Simulation summary

## Fe3Cl8 (space group C2/m, #12)
r2SCAN+U+rVV10 shifted to the HSE06 gap results
calculated onset above band gap: 0.02 eV
onset of direct absorption at 10 per μm: 2.65 eV
direct absorption at 589 nm: 0.00 per μm
efficiency of an ideal solar cell 0.5 μm thick by direct absorption: 8.0 %

## SrBiAuTe3 (space group P21/m)
r2SCAN shifted to the HSE06 gap+SOC results
calculated onset above band gap: 0.46 eV
onset of direct absorption at 10 per μm: 1.51 eV
direct absorption at 589 nm: 40 per μm
efficiency of an ideal solar cell 0.5 μm thick by direct absorption: 6.1 %

## Cr3V(PO4)6 (space group P1, #1)
r2SCAN+U shifted to the HSE06 gap results
calculated onset above band gap: 0.02 eV
onset of direct absorption at 10 per μm: 1.31 eV
direct absorption at 589 nm: 25 per μm
efficiency of an ideal solar cell 0.5 μm thick by direct absorption: 32.4 %

## Mg2CrO4 (space group C2/c, #15)
r2SCAN+U shifted to the HSE06 gap results
calculated onset above band gap: 0.16 eV
onset of direct absorption at 10 per μm: 2.78 eV
direct absorption at 589 nm: 0.00 per μm
efficiency of an ideal solar cell 0.5 μm thick by direct absorption: 10.8 %

## Ba2Sb2O2Se3 (space group C2/m, #12)
r2SCAN+rVV10 shifted to the HSE06 gap results
calculated onset above band gap: 0.05 eV
onset of direct absorption at 10 per μm: 2.14 eV
direct absorption at 589 nm: 6.3 per μm
efficiency of an ideal solar cell 0.5 μm thick by direct absorption: 30.1 %

## Cu2TiSe3 (space group P21/m)
r2SCAN+rVV10 shifted to the HSE06 gap results
calculated onset above band gap: 0.05 eV
onset of direct absorption at 10 per μm: 1.41 eV
direct absorption at 589 nm: 16 per μm
efficiency of an ideal solar cell 0.5 μm thick by direct absorption: 28.5 %

## Mn5CrO12 (space group C2/m, #12)
r2SCAN+U+rVV10 shifted to the HSE06 gap results
calculated onset above band gap: 0.20 eV
onset of direct absorption at 10 per μm: 2.71 eV
direct absorption at 589 nm: 0.00 per μm
efficiency of an ideal solar cell 0.5 μm thick by direct absorption: 13.9 %

## RbLaPd2H6 (space group C2/c)
r2SCAN shifted to the HSE06 gap results
calculated onset above band gap: 0.03 eV
onset of direct absorption at 10 per μm: 1.71 eV
direct absorption at 589 nm: 24 per μm
efficiency of an ideal solar cell 0.5 μm thick by direct absorption: 31.0 %

## BaCa2Bi2 (space group P-3m1)
r2SCAN shifted to the HSE06 gap+SOC results
calculated onset above band gap: 0.16 eV
onset of direct absorption at 10 per μm: 1.63 eV
direct absorption at 589 nm: 22 per μm
efficiency of an ideal solar cell 0.5 μm thick by direct absorption: 28.4 %

## Ac2AgPuO8 (space group P-1, #2)
r2SCAN shifted to the HSE06 gap results
calculated onset above band gap: 0.24 eV
onset of direct absorption at 10 per μm: 2.95 eV
direct absorption at 589 nm: 0.00 per μm
efficiency of an ideal solar cell 0.5 μm thick by direct absorption: 11.1 %

## Rb6SeBr2Cl2 (space group C2/m, #12)
r2SCAN+rVV10 shifted to the HSE06 gap results
calculated onset above band gap: 0.07 eV
onset of direct absorption at 10 per μm: 3.17 eV
direct absorption at 589 nm: 0.00 per μm
efficiency of an ideal solar cell 0.5 μm thick by direct absorption: 10.4 %

## Fe6OF11 (space group Amm2, #38)
r2SCAN+U shifted to the HSE06 gap results
calculated onset above band gap: 1.41 eV
onset of direct absorption at 10 per μm: 3.50 eV
direct absorption at 589 nm: 0.040 per μm
efficiency of an ideal solar cell 0.5 μm thick by direct absorption: 6.7 %

## SiTeI (space group C2/m, #12)
r2SCAN+rVV10 shifted to the HSE06 gap results
calculated onset above band gap: 0.15 eV
onset of direct absorption at 10 per μm: 2.93 eV
direct absorption at 589 nm: 1.5 per μm
efficiency of an ideal solar cell 0.5 μm thick by direct absorption: 21.9 %

## LiY2MnS5 (space group Cmc2_1, #36)
r2SCAN shifted to the HSE06 gap results
calculated onset above band gap: 0.13 eV
onset of direct absorption at 10 per μm: 1.80 eV
direct absorption at 589 nm: 15 per μm
efficiency of an ideal solar cell 0.5 μm thick by direct absorption: 29.3 %

## Cs4RuO4 (space group C2/m, #12)
r2SCAN+rVV10 shifted to the HSE06 gap results
calculated onset above band gap: 0.09 eV
onset of direct absorption at 10 per μm: 2.81 eV
direct absorption at 589 nm: 1.2 per μm
efficiency of an ideal solar cell 0.5 μm thick by direct absorption: 8.2 %

## Bi4SnTe7 (space group P-3m1, #164)
r2SCAN+rVV10 shifted to the HSE06 gap results
calculated onset above band gap: 0.20 eV
onset of direct absorption at 10 per μm: 1.24 eV
direct absorption at 589 nm: 100 per μm
efficiency of an ideal solar cell 0.5 μm thick by direct absorption: 23.8 %

## K2YbCdAs2 (space group P-4m2, #115)
r2SCAN+rVV10 shifted to the HSE06 gap results
calculated onset above band gap: 0.08 eV
onset of direct absorption at 10 per μm: 1.57 eV
direct absorption at 589 nm: 18 per μm
efficiency of an ideal solar cell 0.5 μm thick by direct absorption: 27.5 %

## Sr3In2As4 (space group C2/c, #15)
r2SCAN+rVV10 shifted to the HSE06 gap results
calculated onset above band gap: 0.21 eV
onset of direct absorption at 10 per μm: 2.34 eV
direct absorption at 589 nm: 5.1 per μm
efficiency of an ideal solar cell 0.5 μm thick by direct absorption: 26.8 %

## Sr2MnTiO5 (space group Ima2, #46)
r2SCAN+U shifted to the HSE06 gap results
calculated onset above band gap: 0.99 eV
onset of direct absorption at 10 per μm: 2.95 eV
direct absorption at 589 nm: 0.036 per μm
efficiency of an ideal solar cell 0.5 μm thick by direct absorption: 5.0 %

## RbMnTiCl6 (space group C2/c, #15)
r2SCAN+U+rVV10 shifted to the HSE06 gap results
calculated onset above band gap: 0.26 eV
onset of direct absorption at 10 per μm: 4.83 eV
direct absorption at 589 nm: 0.00 per μm
efficiency of an ideal solar cell 0.5 μm thick by direct absorption: 2.4 %

## Cs4IrO5 (space group I4, #79)
r2SCAN shifted to the HSE06 gap results
calculated onset above band gap: 0.07 eV
onset of direct absorption at 10 per μm: 2.59 eV
direct absorption at 589 nm: 0.00 per μm
efficiency of an ideal solar cell 0.5 μm thick by direct absorption: 10.3 %

## BaCeCuTeS2 (space group Cmcm, #63)
r2SCAN+rVV10 shifted to the HSE06 gap results
calculated onset above band gap: 1.16 eV
onset of direct absorption at 10 per μm: 3.69 eV
direct absorption at 589 nm: 0.24 per μm
efficiency of an ideal solar cell 0.5 μm thick by direct absorption: 8.5 %

## BiAuO3 (space group Pnma)
r2SCAN+rVV10 shifted to the HSE06 gap results
calculated onset above band gap: 0.13 eV
onset of direct absorption at 10 per μm: 3.27 eV
direct absorption at 589 nm: 0.42 per μm
efficiency of an ideal solar cell 0.5 μm thick by direct absorption: 18.3 %

## Sr3Cu2Cd2Sb4 (space group P-3m1, #164)
r2SCAN+rVV10 shifted to the HSE06 gap results
calculated onset above band gap: 0.80 eV
onset of direct absorption at 10 per μm: 2.15 eV
direct absorption at 589 nm: 6.8 per μm
efficiency of an ideal solar cell 0.5 μm thick by direct absorption: 12.0 %